tetragonal Ga₄AlN₅ [I4̄m2], +1.5% (100) biaxial strain; PBE; unit cell dimension c: 22.90 angstrom; density ρ: 5.290 g cm⁻³; mean nearest-neighbor separation: 1.960 angstrom; shortest N–neighbor distance in the first coordination shell: 1.919 angstrom; first-shell N bond distance (max.): 1.996 angstrom; lattice strain Δd/d0 of the (100) planes: -0.713 %
rhombohedral HfSSe [R3m], +2% uniaxial deformation along [11̄00]; PBE; unit cell dimension c: 18.26 angstrom; density ρ: 6.397 g cm⁻³; mean nearest-neighbor separation: 2.601 angstrom; shortest Hf–neighbor distance in the first coordination shell: 2.551 angstrom; first-shell Hf bond distance (max.): 2.715 angstrom; mean transverse strain ε_trans: -0.411 %
tetragonal K₂Si₂O₅ (dipotassium disilicate) [I4₁/a], +1% (110) biaxial strain; PBEsol; unit cell dimension c: 7.767 angstrom; density ρ: 2.399 g cm⁻³; mean nearest-neighbor separation: 1.827 angstrom; shortest K–neighbor distance in the first coordination shell: 2.575 angstrom; first-shell K bond distance (max.): 2.635 angstrom; lattice strain Δd/d0 of the (110) planes: -1.208 % [measured: unstrained K2Si2O5 (orthorhombic): density = 2.46 g/cm³]
tetragonal La₂FeCoSi₂ [P4̄m2], -0.5% (100) biaxial strain; PBE; unit cell dimension c: 7.361 angstrom; density ρ: 6.244 g cm⁻³; mean nearest-neighbor separation: 2.558 angstrom; shortest La–neighbor distance in the first coordination shell: 3.036 angstrom; first-shell La bond distance (max.): 3.445 angstrom
tetragonal Ba₃TaTi₂O₉ [P4/mmm], -4.5% uniaxial deformation along [100]; PBE; unit cell dimension c: 12.48 angstrom; density ρ: 6.935 g cm⁻³; mean nearest-neighbor separation: 2.146 angstrom; shortest O–neighbor distance in the first coordination shell: 1.942 angstrom; first-shell O bond distance (max.): 2.235 angstrom; mean transverse strain ε_trans: 1.309 %
hexagonal Ti₆AlSiC₄ [P6̄m2], -2% uniaxial deformation along [112̄0]; PBE; unit cell dimension c: 18.25 angstrom; density ρ: 4.402 g cm⁻³; mean nearest-neighbor separation: 2.208 angstrom; shortest C–neighbor distance in the first coordination shell: 2.064 angstrom; first-shell C bond distance (max.): 2.210 angstrom; mean transverse strain ε_trans: 0.402 % [measured: unstrained Ti3Si0.5Al0.5C2 (alloy, P63/mmc): density = 4.35 g/cm³ (polycrystal, 298 K)]
tetragonal CdPbO₂ [P4mm]; rev-vdW-DF2 (remark: doubtful); unit cell dimension c: 3.925 angstrom
tetragonal CdCl₂ (cadmium dichloride) [P4̄m2]; PBE+D3(BJ) (remark: doubtful); unit cell dimension c: 5.200 angstrom
LuAl3O6 [R3], -1.6% uniaxial strain along [1-100]; PBE; unit cell dimension c: 13.43 angstrom; density ρ: 5.988 g cm⁻³; mean nearest-neighbor separation: 1.906 angstrom; shortest Al–neighbor distance in the first coordination shell: 1.853 angstrom; first-shell Al bond distance (max.): 2.034 angstrom; mean transverse strain ε_trans: 0.495 %
tetragonal TaWC₂ [P4/mmm], +3.6% (100) biaxial strain; r2SCAN; unit cell dimension c: 4.591 angstrom; density ρ: 14.28 g cm⁻³; mean nearest-neighbor separation: 2.221 angstrom; shortest C–neighbor distance in the first coordination shell: 2.221 angstrom; first-shell C bond distance (max.): 2.295 angstrom; lattice strain Δd/d0 of the (100) planes: -2.275 %
NaScF4 [P-6], -1% biaxial strain in the (11-20) plane; r2SCAN; unit cell dimension c: 6.422 angstrom; density ρ: 3.829 g cm⁻³; mean nearest-neighbor separation: 2.163 angstrom; shortest F–neighbor distance in the first coordination shell: 2.110 angstrom; first-shell F bond distance (max.): 2.691 angstrom; lattice strain Δd/d0 of the (112̄0) planes: 0.971 %
Li3Pd [I4/mmm]; PBEsol (remark: doubtful); unit cell dimension c: 6.979 angstrom
In5PAs4 [I-4], -1% uniaxial strain along [100]; LDA; unit cell dimension c: 6.012 angstrom; density ρ: 5.618 g cm⁻³; mean nearest-neighbor separation: 2.566 angstrom; shortest P–neighbor distance in the first coordination shell: 2.528 angstrom; first-shell P bond distance (max.): 2.530 angstrom; mean transverse strain ε_trans: 0.354 %
InAuSb2 [P-4m2]; PBEsol (remark: doubtful); unit cell dimension c: 6.113 angstrom
rhombohedral In₂S₃ (diindium trisulfide) [R3̄m], +1% uniaxial deformation along [11̄00]; PBE+D3(BJ); unit cell dimension c: 26.29 angstrom; density ρ: 4.880 g cm⁻³; mean nearest-neighbor separation: 2.582 angstrom; shortest In–neighbor distance in the first coordination shell: 2.523 angstrom; first-shell In bond distance (max.): 2.856 angstrom; mean transverse strain ε_trans: -0.312 % [measured: unstrained In2S3 (β, I41/amd): density = 4.63 g/cm³ (300 K)]
hexagonal Y₂CrMnO₆ [P6̄m2], -2.4% (101̄0) biaxial strain; PBE; unit cell dimension c: 11.38 angstrom; density ρ: 5.093 g cm⁻³; mean nearest-neighbor separation: 1.985 angstrom; shortest Y–neighbor distance in the first coordination shell: 2.249 angstrom; first-shell Y bond distance (max.): 2.289 angstrom; lattice strain Δd/d0 of the (101̄0) planes: 2.633 %